Computed values

Task: estimate the r2SCAN+rVV10 result for Ce-doped monoclinic HfO2 (P21/c) with 6.25% of cation sites substituted (clamped to the polar phase's (001) plane at -3% biaxial strain, in its own lowest orientation, one quasi-random Hf30Ce2O64 cell).
Answer: average Born effective charge of Ce 5.53 e, average Born effective charge of Hf 5.19 e and average Born effective charge of O -2.60 e

Task: estimate the r2SCAN+rVV10 result for Pca2₁ Hf0.5Zr0.5O2 with 6.25% Ce on the cation sites ((111) film at +3% biaxial strain, one quasi-random Hf15Zr15Ce2O64 cell).
Answer: average Born effective charge of Ce 5.44 e, average Born effective charge of Hf 5.28 e, average Born effective charge of Zr 5.35 e and average Born effective charge of O -2.66 e

Q: What does r2SCAN+rVV10 give for Pca2₁ ZrO2 with 6.25% Ce on the cation sites ((111) film at -3% biaxial strain, one quasi-random Zr30Ce2O64 cell)?
A: The average Born effective charge of Ce is 5.59 e, the average Born effective charge of Zr is 5.41 e and the average Born effective charge of O is -2.71 e.

Task: estimate the r2SCAN+rVV10 result for Ce-doped monoclinic ZrO2 (P21/c) with 12.5% of cation sites substituted (clamped to the polar phase's (111) plane at +2% biaxial strain, in its own lowest orientation, one quasi-random Zr28Ce4O64 cell).
Answer: average Born effective charge of Ce 5.65 e, average Born effective charge of Zr 5.37 e and average Born effective charge of O -2.70 e